According to DD-r²SCANH, X2-scandium oxyorthosilicate has a computed electronic band gap of 7.8 eV.
At the DFT (r2SCAN) level, CdAs2O6 (space group P-31m) shows a computed electronic band gap of 3.1 eV.
According to DFT (r2SCAN), VNb7Ba8O28 (space group Cm) has a computed electronic band gap of 4.2 eV.
According to DFT (r2SCAN), Mg2BaN2 (space group P-3m1) has a computed electronic band gap of 1.3 eV.
At the hybrid DFT (HSE06) level, Ca3Ta2O8 (space group I41/a) shows a computed electronic band gap of 5.9 eV.
According to hybrid DFT (HSE06), Zn4MgTe5 (space group I-4) has a computed electronic band gap of 2.4 eV.
According to hybrid DFT (HSE06), Cd3Se2S (space group Cmc2_1) has a computed electronic band gap of 1.8 eV.
According to B3LYP, Lu7Bi8RuO32 (space group P1) has a computed electronic band gap of 0.0 eV.